First-principles data

formula, space group, case, functional, remark, result
Nb₅Ru, C2/m, "point defect Mo(Nb) (site 1 of 3), on 1 of 20 sublattice sites", HSE12s, -, DOS within ~0.4 eV of EF 0.664 states/eV per atom
ZrTaCo₄, F4̄3m, "point defect Hf(Zr), on 1 of 4 sublattice sites", vdW-DF-cx, -, DOS within ~0.4 eV of EF 1.437 states/eV per atom; DOS spin polarization near EF -3.28 %; cell spin magnetic moment 1.121 μ_B; maximum local spin moment 0.080 μ_B
Hf₃B₂Bi, P6₃/mmc, "neutral point defect Va(Hf) (6-fold site), supercell of 36 atoms", r2SCAN meta-GGA, -, DOS within ~0.4 eV of EF 0.436 states/eV per atom
ordered Hf₀.₅Zr₀.₅Ir₂Zn, P4/mmm, "neutral point defect Va(Ir), supercell of 32 atoms", GGA-PBEsol, -, DOS within ~0.4 eV of EF 0.270 states/eV per atom
Ta₄MoCr, P4/mmm, "neutral point defect Ta(Mo), supercell of 24 atoms", OFR2, -, DOS within ~0.4 eV of EF 1.092 states/eV per atom
Ti2Sn2SSe7, P1, -, DFT-LDA, -, DOS within ~0.4 eV of EF 0.424 states/eV per atom
Ba₂AuGa₃Ge₄, P4̄m2, -, r2SCAN+SOC, -, DOS within ~0.4 eV of EF 0.308 states/eV per atom
IrNiO4, I41md, "S substituting for O (next to 2 Ir and 1 Ni), 1 in 16", r2SCAN-L, -, DOS within ~0.4 eV of EF 0.519 states/eV per atom; DOS spin polarization near EF 14.58 %; cell spin magnetic moment 4.304 μ_B; maximum local spin moment 1.202 μ_B
La₃RhIn₃Sn₂, P31m, "neutral point defect Heᵢ, supercell of 27 atoms", r2SCAN meta-GGA, -, DOS within ~0.4 eV of EF 0.422 states/eV per atom
La₂CuGa₄Al₃, P4̄m2, -, HSE06 hybrid DFT, "doubtful: the average over energy may be far from the value at the Fermi level itself, and can even change the other way", DOS within ~0.4 eV of EF 0.235 states/eV per atom
Sc₄Ru₂PdGa, R3̄m, "point defect Cu(Ru), on 1 of 8 sublattice sites", GGA-PBEsol, -, DOS within ~0.4 eV of EF 0.526 states/eV per atom
Ca₂PtPd, Fm3̄m, "point defect Ni(Pd), on 1 of 8 sublattice sites", GGA-PBEsol, -, DOS within ~0.4 eV of EF 0.317 states/eV per atom
YSc₆Se₈, I4/mmm, "point defect Cl(Se) (6-fold site), on 1 of 16 sublattice sites", HSE06 hybrid DFT, -, DOS within ~0.4 eV of EF 0.291 states/eV per atom
MoReS3Se, Cm, "neutral S-on-Re antisite (next to 6 S), 24-atom cell", rVV10, -, DOS within ~0.4 eV of EF 0.381 states/eV per atom
NbRhPtPd, I4̄m2, "point defect Ir(Rh), with 11.1% iridium", r2SCAN meta-GGA, "doubtful: differences from other cells or methods may come from unequal k-meshes, smearings or other settings", DOS within ~0.4 eV of EF 0.636 states/eV per atom
CaPd6In6, C2/m, "neutral In-on-Pd antisite (site 1 of 2), 26-atom cell", BEEF-vdW, -, DOS within ~0.4 eV of EF 0.442 states/eV per atom
LaPd₃RhHg, R3m, -, LDA (VWN), -, DOS within ~0.4 eV of EF 0.799 states/eV per atom
Pd₅Au₂Ag, Pbam, "point defect Li(Ag), on 1 of 4 sublattice sites", r2SCAN meta-GGA, -, DOS within ~0.4 eV of EF 0.978 states/eV per atom
BaRh₆Ge₄, P6̄m2, "neutral point defect Va(Rh) (5-fold site), supercell of 33 atoms", TM, -, DOS within ~0.4 eV of EF 0.421 states/eV per atom
Hf6PdIn2, P-62m, "Cd substituting for In, 1 in 6", r2SCAN+SOC, -, DOS within ~0.4 eV of EF 0.895 states/eV per atom
ordered Ba₂.₅Sr₂.₅Mg, C2/m, -, HSE12, -, DOS within ~0.4 eV of EF 1.062 states/eV per atom
Ru₅Co₂, R3̄m, -, DFT-LDA, -, DOS within ~0.4 eV of EF 1.235 states/eV per atom; DOS spin polarization near EF -13.87 %; maximum local spin moment 1.414 μ_B
Hf₃C₂Sb, P6₃/mmc, "neutral point defect Cᵢ, supercell of 36 atoms", GGA-PBEsol, -, DOS within ~0.4 eV of EF 0.300 states/eV per atom
SrCa₅Pt₃Li₃, Cm, -, r2SCAN-L, -, DOS within ~0.4 eV of EF 0.554 states/eV per atom
Y3Pt12Ga, P4/mmm, "neutral Pt interstitial, 32-atom cell", r2SCAN meta-GGA, -, DOS within ~0.4 eV of EF 0.543 states/eV per atom
TaMoSi₂C₄, P3m1, "point defect Ga(Mo), on 1 of 4 sublattice sites", rev-vdW-DF2, -, DOS within ~0.4 eV of EF 0.361 states/eV per atom
Rb₂NbBr₂I₄, C2/m, -, GGA-PBEsol, -, DOS within ~0.4 eV of EF 0.731 states/eV per atom
NbSnS3Se, Pm, -, HSE06 hybrid DFT, -, DOS within ~0.4 eV of EF 0.272 states/eV per atom
Ba2Au4AgSi3, C222, -, r2SCAN meta-GGA, -, DOS within ~0.4 eV of EF 0.370 states/eV per atom
TiPt₂CuAl₂, P2/m, -, GGA-PBEsol, -, DOS within ~0.4 eV of EF 0.446 states/eV per atom
Ta₃W₄N₇, P6̄m2, "point defect C(N) (site 4 of 4), with 4.76% carbon", r2SCAN meta-GGA, -, DOS within ~0.4 eV of EF 0.384 states/eV per atom
Nb₅S₂, I4/mmm, -, GGA-PBEsol, -, DOS within ~0.4 eV of EF 0.664 states/eV per atom